Simulation summary

intermetallic Ba2Rh2Ga3 [P2_1/c] by r2SCAN meta-GGA → Vzz at the Ba nucleus -10.1 ×10²¹ V/m², asymmetry parameter of the electric field gradient at Ba 0.49, magnitude of the Ba quadrupole coupling constant 57.6 MHz, Ba NQR frequency ν_NQR (highest line) 30.0 MHz, Vzz at the Rh nucleus 5.46 ×10²¹ V/m², asymmetry parameter of the electric field gradient at Rh 0.88
SBT [Cmc2_1] by r2SCAN+rVV10 → Vzz at the Sr nucleus -2.61 ×10²¹ V/m², asymmetry parameter of the electric field gradient at Sr 0.50, magnitude of the Sr quadrupole coupling constant 19.2 MHz, Sr NQR frequency ν_NQR (highest line) 3.14 MHz, Vzz at the Bi nucleus -44.5 ×10²¹ V/m², asymmetry parameter of the electric field gradient at Bi 0.37
intermetallic Mg8Sn [I4/mmm] by r2SCAN meta-GGA → Vzz at the Sn nucleus -5.09 ×10²¹ V/m², asymmetry parameter of the electric field gradient at Sn 0.00
As3SiZn2 [Imm2] by r2SCAN meta-GGA → Vzz at the Zn nucleus 4.54 ×10²¹ V/m², asymmetry parameter of the electric field gradient at Zn 0.17, magnitude of the Zn quadrupole coupling constant 13.4 MHz, Zn NQR frequency ν_NQR (highest line) 3.99 MHz, Vzz at the Si nucleus 0.46 ×10²¹ V/m², asymmetry parameter of the electric field gradient at Si 0.49
Li3Ca2PaS6 [C2/m] by r2SCAN meta-GGA → Vzz at the Ca nucleus 0.69 ×10²¹ V/m², asymmetry parameter of the electric field gradient at Ca 0.36, magnitude of the Ca quadrupole coupling constant 0.680 MHz, Ca NQR frequency ν_NQR (highest line) 0.144 MHz, Vzz at the Pa nucleus 2.50 ×10²¹ V/m², asymmetry parameter of the electric field gradient at Pa 0.52
AuScSnS3 (gold scandium tin sulfide) [Cmcm] by r2SCAN meta-GGA → Vzz at the Sc nucleus 2.27 ×10²¹ V/m², asymmetry parameter of the electric field gradient at Sc 0.08, magnitude of the Sc quadrupole coupling constant 12.1 MHz, Sc NQR frequency ν_NQR (highest line) 2.58 MHz, Vzz at the Sn nucleus 13.1 ×10²¹ V/m², asymmetry parameter of the electric field gradient at Sn 0.71
intermetallic Ba2Pd4AuIn3 [P-4m2] by r2SCAN meta-GGA → Vzz at the Ba nucleus 0.78 ×10²¹ V/m², asymmetry parameter of the electric field gradient at Ba 0.55, magnitude of the Ba quadrupole coupling constant 4.46 MHz, Ba NQR frequency ν_NQR (highest line) 2.34 MHz
Na3BiSc2Se6 (sodium bismuth scandium selenide) [C2/m] by r2SCAN meta-GGA → Vzz at the Bi nucleus -6.63 ×10²¹ V/m², asymmetry parameter of the electric field gradient at Bi 0.13, magnitude of the Bi quadrupole coupling constant 67.6 MHz, Bi NQR frequency ν_NQR (highest line) 11.3 MHz, Vzz at the Sc nucleus 0.099 ×10²¹ V/m², asymmetry parameter of the electric field gradient at Sc 0.70